First-principles data

formula	space group	functional	volume [Å³ per atom]
B4As3Sb	Cm	GFN1-xTB (tight binding)	13.8
Pb2SnSe3	P-3m1	r²SCAN	28.7